Computed values

According to B3LYP-D4/C-PCM with 12 explicit outer waters, [La(SO<sub>4</sub>)<sub>2</sub>(H<sub>2</sub>O)<sub>7</sub>]⁻(aq) (capped square antiprismatic, singlet, ligand bound by 2 sulfuryl O; ligand, in any protonation state: sulfate) has a mean bond length from La to the ligand's sulfuryl O of 2.590 Å, a mean bond length from La to water of 2.689 Å, a number of hydrogen bonds donated to the outer waters of 9 and a number of hydrogen bonds accepted from the outer waters of 12.